Computed values

Calculations on the (110) facet of monoclinic La3NTeSe (space group No. 11) (film thickness 7.6 Å) with HSE03 yield a density of electronic states g(E) within roughly 0.2 eV on either side of the Fermi level of 0.368 states/eV per atom.
With r²SCAN0, we obtain for monoclinic Fe2P2O7 (ferrous pyrophosphate) (space group No. 14) a calculated gap between the highest occupied and lowest unoccupied levels of 5.258 eV and a maximum local spin moment of 3.587 Bohr magnetons.